DFT results

Calculations on Nb2RhPt (I4/mmm) with DFT (r2SCAN) yield a G of 99.2 GPa, an elastic modulus of 262 GPa, a Poisson's ratio ν of 0.32, a density ρ of 12.7 g/cm^3, an inverse volume compressibility of 243 GPa and a universal anisotropy index (5G_V/G_R + K_V/K_R − 6) of 2.0.
Calculations on Sc6ZnIn5 (Cmmm) with DFT (r2SCAN) yield a heat of formation of -0.51 eV per atom.
Calculations on Zr2Ni3Sn2 (R3m) with DFT (r2SCAN) yield a bare conduction-electron plasma energy E_p of 2.21 eV, a lowest bulk plasmon energy of 15.38 eV, an opaque-surface solar absorptance α_sol of 52 %, a daylight transmission at 10 nm thickness of 24 %, a hyperbolic bandwidth of 0.00 eV and a mean imaginary part of the interband dielectric function from 800 to 2500 nm of 23.
With r2SCAN shifted to the HSE06 gap, we obtain for distorted inverse spinel LiCuVO4 a direct absorption edge (α = 1 μm⁻¹) of 3.78 eV, a calculated absorption onset energy minus bandgap of 0.46 eV, a direct absorption edge (α = 10 μm⁻¹) of 4.05 eV, a direct optical absorption coefficient α at λ = 589 nm of 0.00 per μm and a η_max of an ideal 0.5 μm thick solar cell (direct transitions only) of 0.6 %.